Crystal & Symmetry & System & Functional & Result & experimental value \\
\hline
Ni3 Sn1 & P6$_3$/mmc & +0.8% biaxial strain in the (10-10) plane & r2SCAN & density of states N(E) averaged over approximately E$_F$ ± 0.2 eV 0.585 states/eV per atom; E$_{strain}$ 1.653 meV atom⁻¹; average in-plane stress (tensile positive) 2.548 GPa & - \\
O4 Sc1 V1 & P2/c & - & r2SCAN & unit cell dimension a 4.750 Å; lattice constant b 5.249 Å; cell length c 4.947 Å; theoretical density 4.338 g/cc; ⟨d$_{NN}$⟩ 1.822 Å; ∠(a, c) of the conventional cell 96.97 ° & O4 Sc1 V1 (I41/amd): density 3600 kg/m³ \\
In2Ga2AlAs5 & I-4m2 & +1.6% biaxial strain in the (001) plane & r2SCANh+SOC & mean atomic volume 25 Å^3/atom & - \\
Mo1 Ni2 Pt1 & Pmm2 & - & GAM & formation energy 0.0 eV atom⁻¹ & - \\
Al1 O3 Sc1 & R3c & - & r2SCAN+D3(BJ) & average electron effective mass 2.77 mₑ & - \\
S2 Zr1 & P6$_3$mc & -1.5% biaxial strain in the (0001) plane & HSE06+D3 & unit cell dimension a 3.608 Å; cell length c 12.20 Å; theoretical density 3.752 g/cc; ⟨d$_{NN}$⟩ 2.544 Å; shortest S–neighbor distance in the first coordination shell 2.544 Å; longest S–X distance (X = first-shell neighbor) 2.545 Å & unstrained S2 Zr1 (hexagonal, P-3m1): density 3.82 g/cm³ (298 K) \\
Fe1 Mn1 Nb1 Sn1 & F$\bar{4}$3m & - & optPBE-vdW & bulk modulus 195 GPa & - \\
Ag3 Ba1 Zn1 & I4mm & - & PBEsol & c$_{33}$ 74.50 GPa; c$_{44}$ 18.14 GPa; Poisson's ratio (Voigt–Reuss–Hill average) 0.398; polycrystalline longitudinal sound velocity 3.116 km s⁻¹; polycrystalline transverse sound velocity 1.281 km s⁻¹; Debye temperature (elastic) 151.8 K & - \\